Calculated properties

amorphous phase of In-Ga-Zn-O with 2:1:3 cation stoichiometry, O atom (bonded to 1 Ga and 3 Zn; 3.77 Å from the defect) at interstitial H (charge -1; as a hydroxyl; nearest metals Zn at 2.4 Å, Zn at 2.5 Å, In at 2.6 Å, In at 2.6 Å and In at 2.7 Å); HSE06 on r2SCAN geometries (remark: such values missed their lab check; a learned potential made the glass; metals trap two of the electrons, and in HSE06 such forms are almost never as stable as charge +1; includes a lasting rearrangement of the glass); quadrupole coupling C_Q of ¹⁷O: -2.54 MHz
L12 zirconium trialuminide, r2SCAN structure; HSE06 + Boltzmann transport with a constant mean free path (remark: the same calculation in r2SCAN missed its lab check); ordinary weak-field Hall coefficient at 295 K (negative if electron-like): -2.45 ×10⁻¹⁰ m³/C
amorphous HfO2 sandwiched between TaN(001) electrodes with 4.8 additional O atoms/nm², O atom (bonded to 4 Hf at 2.14 to 2.33 Å; 4.2 Å into the amorphous HfO2 from the electrode's outer plane) in a stack; r2SCAN ΔSCF (remark: atoms' shifts narrowly missed their lab check; one small model of the interface; the stack has a lower, rebuilt form; the shift's zero is unsure by a few tenths of an eV); core-level O 1s binding-energy shift (relative to the mean line 3 to 5.5 Å from the metal in the amorphous HfO2): 0.15 eV
Mn substituting for Ni at the (101) twin boundary in MnP-type NiSi, most stable site, one solute atom per 1.01 nm²; DFT-r2SCAN; shortest Mn-Si distance from the solute: 2.38 Å; shortest Mn-Ni distance from the solute: 2.56 Å; Bader charge of the Mn solute: 0.66 e; Hirshfeld magnetic moment of the Mn solute: 3.43 μB; Voronoi volume of the Mn solute: 14.2 Å³
bare Si0.5Ge0.5(100), with buckled dimers (p(2×2)), reaction GeCl4 → GeCl3* + Cl*, 1.22 nm² cell, gas at 10 Pa; transition-state theory on rev-vdW-DF2//r2SCAN+rVV10 (remark: this method missed its lab check on sticking probabilities; a lower path may exist; one random arrangement of the alloy); log10 of the net rate per site in s⁻¹, ignoring competing reactions (150 °C): 2.7; log10 of the net rate per site in s⁻¹, ignoring competing reactions (250 °C): 2.3; log10 of the net rate per site in s⁻¹, ignoring competing reactions (350 °C): 2.0; log10 of the net rate per site in s⁻¹, ignoring competing reactions (450 °C): 1.8
Si dangling bond (backed by two Si and one O) with added NH2 near the interface of HfO2/SiO2 on Si(001), 0.6 Å into the Si from interface 1, the upper (001) face of Si against SiO2; DFT-HSE06 (remark: one site in one model; the site was built around H, so may be tight; a lower structure may be missing; not checked against measurements); passivation reaction energy (negative if exothermic) exchanging atoms with N2 molecules and H2 molecules (Fermi level at mid-gap of Si): -2.42 eV; passivation reaction energy (negative if exothermic) from NH3, releasing 1/2 H2 (Fermi level at mid-gap of Si): -1.31 eV
Si (Fd-3m), interstitial C at the 30° Shockley partial, Burgers vector 1/6⟨112⟩, line along ⟨110⟩, glide plane (111), core structure: glide set, with its core atoms paired along the line, one defect per 15.4 Å of line; DFT-r2SCAN (remark: this method missed its lab check); binding energy to the dislocation (positive if they attract, Fermi level 0.14 eV above the valence band): 1.55 eV; binding energy to the dislocation (positive if they attract, Fermi level 0.73 eV above the valence band): 1.51 eV
monoclinic (P21/c) HfO2 with Sr on 9.38% of the cation sites and compensating vacancies on 4.69% of the O sites, stress-free, one quasi-random Hf29Sr3O61 cell; DFT (LDA); mean static permittivity (at fixed strain): 17.2; lowest principal static permittivity (at fixed strain): 14.9; middle principal static permittivity (at fixed strain): 17.8; highest principal static permittivity (at fixed strain): 18.9
gaseous Ru(OAc), name: (acetato)ruthenium; ωB97X-D3(BJ); Hirshfeld charge on the Ru atom: 0.41 e; Hirshfeld charge on the acetato ligand: -0.41 e; Hirshfeld spin population on the Ru atom: 2.85; Hirshfeld spin population on the acetato ligand: 0.15
Σ17(410)[001] STGB in fcc Cu; DFT-r2SCAN; shortest Cu-Cu distance: 2.31 Å
an extra Cu atom in hydrogenated amorphous silicon carbonitride (SiCN:H) with 39% H, charge 0, mean over cells; DFT-r2SCAN (remark: not checked against measurements; the glass is a bond-switching model); barrier to migrate 10 Å from its lowest site: 1.53 eV
β-Si3N4(0001) terminated with 6.0 NH2 and 6.0 NH groups per nm², reaction N-SiCl3* + H → N-SiCl2* + HCl (ligand's removal by a hydrogen atom; following N-H* + SiCl4 → N-SiCl3* + HCl; the grafted Si is bonded to one NH of the surface), 1.50 nm² cell; r2SCAN+rVV10; Bader charge of the reacting Si atom at the transition state: 2.66 e; Bader charge of the reacting Cl atom at the transition state: -0.48 e; Bader charge of the reacting H atom at the transition state: 0.10 e
gas-phase dissociative ionization e⁻ + GaEt2 → GaEt + C2H5⁺ + 2 e⁻; B2GP-PLYP-D3(BJ)//ωB97X-D3(BJ) (remark: not checked against measurements); thermochemical threshold energy at 0 K: 9.32 eV
aqueous-phase ligand substitution [Pb(H2O)6]²⁺ + F⁻ → [PbF(H2O)3]⁺ + 3 H2O; PBE0-D3(BJ)/SMD//B3LYP-D4 with 12 explicit outer waters (remark: the same calculation in ωB97M-V/SMD missed its lab check; the method's mean absolute error on like measurements is 2.2 log units); log10 of the binding constant at 25 °C: 1.9
gaseous MoO2(NMe2)2, name: bis(dimethylamido)dioxomolybdenum; ωB97X-D3(BJ); zero-point energy: 4.678 eV
H loss from ZnHI⁺ to give ZnI⁺ in the gas phase; ωB97M-V//ωB97X-D3(BJ) (remark: not checked against measurements); dissociation energy at 0 K: 2.06 eV
monoclinic hafnium oxide (P2_1/c), interstitial Mo, net spin 2 μB at charge +4 and 1 μB at charge +3; DD-r2SCAN (remark: the spin is unsure; an unsure charge correction; such values missed their lab check); emission width at 0 K (electron capture at charge +4): 0.50 eV
gaseous GeH(vinyl), name: hydrido(vinyl)germanium; binary-encounter-Bethe (BEB) theory on Hartree-Fock orbitals with an ωB97M-V threshold (remark: not checked against measurements); total electron-impact ionization cross section at 70 eV: 9.20 Å²; total electron-impact ionization cross section at 100 eV: 8.60 Å²; total electron-impact ionization cross section at 200 eV: 6.45 Å²; total electron-impact ionization cross section at 500 eV: 3.63 Å²; total electron-impact ionization cross section at 1000 eV: 2.16 Å²
MoOF4 adsorbate on Mo(321); RPBE//rev-vdW-DF2 (remark: the same calculation in rev-vdW-DF2 missed its lab check; some starts fell apart, so it may be short-lived); adsorption energy (negative if bound): -2.74 eV; formation energy (against Mo(s), HF(g), H2O(g) and H2(g)): -4.00 eV
gaseous Ir(SiH3)(CO)2⁻, doublet, anion of: dicarbonyl(silyl)iridium; ωB97X-D3(BJ); Hirshfeld charge on the Ir atom: -0.27 e; Hirshfeld charge on the silyl ligand: -0.29 e; Hirshfeld charge on each carbonyl ligand: -0.22 e; Hirshfeld spin population on the Ir atom: 0.42; Hirshfeld spin population on the silyl ligand: 0.11; Hirshfeld spin population on each carbonyl ligand: 0.23
C54-titanium disilicide, substitutional Sc on the Ti site; DFT-PBEsol (remark: not checked against measurements); relaxation volume: 6.3 Å³; slope of the formation energy with tensile biaxial strain in the (001) plane: -86 meV/%; slope of the formation energy with tensile strain under uniaxial stress along [100]: -38 meV/%
cyclo[C(CHCH2)CHCHCHCH]_ad + O_ad → cyclo[C(CHCH)CHCHCHCH]_ad + OH_ad on the (211) surface of Rh; rev-vdW-DF2 (remark: not checked against measurements); reaction energy (each species adsorbed separately): 0.13 eV
amorphous In-Zn-O with In:Zn = 1:2, O atom (neighbours Zn at 2.02 Å (which has 4 O), Zn at 2.03 Å (4 O), In at 2.08 Å (4 O), In at 2.29 Å (6 O); 5.34 Å from the defect) at an O vacancy (charge +1; the missing O was bonded to 2 In and 2 Zn; nearest metals Zn at 2.1 Å, Zn at 2.2 Å, In at 2.3 Å, In at 2.6 Å and Zn at 3.3 Å); LAK on r2SCAN geometries (remark: a learned potential made the glass; it may ionize in a larger cell; this form is never the stable one in HSE06); net s spin on the atom (in its PAW sphere): 0.004 electrons; net p spin on the atom (in its PAW sphere): 0.053 electrons
OH-terminated amorphous SiO2 (4.1 OH nm⁻²), surface O atom (bonded to Si, and to Hf of the adsorbate; accepting an H bond from O; 0.1 Å below the adsorbate-free surface's top heavy atom) beside reacted Hf(NEt2)4 (turned into C16H41HfN4 (with H from the slab, on O)), coverage 0.34 per nm²; HSE06 ΔSCF on r2SCAN+rVV10 geometries (remark: its lab check passed, but had no case like this; one small patch, and a learned potential made the glass; the surface is metastable, as it has a lower form; other products may be lower); core-level O 1s binding energy (from the vacuum level of the adsorbate-free surface, calibrated to one measured line): 536.28 eV; core-level O 1s binding-energy shift (relative to the substrate's own line): -1.89 eV